DFT results

formula & symmetry & system & theory & remark & result \\
\hline
amorphous In-Ga oxide (In:Ga = 1:5) & - & O atom (bonded to 1 In and 2 Ga at 1.84 to 2.09 Å), defect-free, quenched sample 6 & DFT (r2SCAN) & such values missed their lab check; a learned potential made the glass & C_Q(¹⁷O) 5.84 MHz; η_Q 0.42 \\
Be-substituted rocksalt ZnO (4 Be_Zn per 16-f.u. cell) & - & stress-free P1 structure, one SQS configuration & r2SCAN+rVV10 & not checked against measurements; the rock-salt cell is probably only metastable; the rock-salt cell is far from its ideal form; functionals give different forms of the rock-salt cell & oxygen character of the valence-band-edge states 0.70; zinc character of the valence-band-edge states 0.30; fractional contribution of zinc to the conduction band edge 0.54; fractional contribution of oxygen to the conduction band edge 0.42 \\
interstitial-type O defect near the boundary of non-crystalline Al₂O₃ on non-crystalline In₃GaZn₂O₈ & - & a-Al₂O₃ side, 5.6 Å from interface 1, nearest neighbors 1 Al and 1 O (q = 0), 3 Al (q = -2) & hybrid DFT (HSE06) & one site in one model; the defect moves or rebonds away from this site; its depth differs with its charge & net magnetic moment (spin only) in charge state -1 1 Bohr magnetons; nearest-neighbour distance of the O atom (O–Al), q = -1 1.768 Å; IAO charge of the O atom, charge state -1 -0.89 e; largest atomic Hirshfeld spin population, on O, charge state -1 0.68 Bohr magnetons \\
hydroxylated (0001) surface of wurtzite ZnO with 5.6 bridging OH groups per nm² & - & surface Zn atom (bonded to 3 O, and to C and Zn of the adsorbate; 1.2 Å below the adsorbate-free surface's top heavy atom) beside intact adsorbed ZnEt2, surface coverage 0.92 nm⁻² & HSE06 ΔSCF on r2SCAN+rVV10 geometries & its lab check passed, but had no case like this; the slab has an unscreened polarization field; the slab's own field lowers the top's lines by roughly 0.2 eV against the substrate's; its calibration, in a metal, may not carry over; at best metastable, as a reacted form is lower; a bond of the surface opens & Zn 2p3/2 binding energy (referenced to the vacuum level of the adsorbate-free surface, calibrated to one measured line) 1024.80 eV \\
Al(CH3)3 adsorbed on Ru(0001) precovered with 1.3 hfac per nm² & - & 1.59 nm² cell, hfac: hexafluoroacetylacetonate & RPBE//rev-vdW-DF2 & the same calculation in rev-vdW-DF2 missed its lab check on clean surfaces; an adsorbed state may be short-lived & E_ad (negative = bound) -0.24 eV \\
hafnium zirconate & Pc & substitutional carbon on the oxygen site complexed with substitutional titanium on the hafnium site, polar orthorhombic phase, Hf and Zr in alternate (001) planes, charge +2, on the O site with 2 Hf at 2.04 to 2.13 Å and 1 Zr at 2.17 Å, atom: O with 1 C at 1.46 Å, 1 Ti at 2.03 Å, 1 Zr at 2.35 Å and 1 Hf at 2.64 Å, 1.5 Å from the defect & DFT (r2SCAN) & - & ground-state Bader charge of O -1.20 e; shift in the QTAIM atomic charge of O from its value in the defect-free crystal 0.12 e \\
clean bixbyite Y₂O₃(111) & - & reaction Y(tfac)3* + 3 H* (on O) → Y vacancy holding 3 H + Y(tfac)3(g) (tfac = trifluoroacetylacetonate) at a top Y atom (originally bonded to 5 O), 1.94 nm² slab cell & r2SCAN+rVV10 & not checked against measurements; a state may be metastable & E_des of the etch product 6.22 eV \\
CH₄ on the α-quartz SiO₂(101̄0) surface with a vicinal silanol density of 7.6 per nm² & - & coverage 0.76 × 10¹⁴ cm⁻², molecular state & rev-vdW-DF2//r2SCAN+rVV10 & the same calculation in r2SCAN+rVV10 missed its lab check & energy of adsorption, negative when adsorption is favorable -0.11 eV \\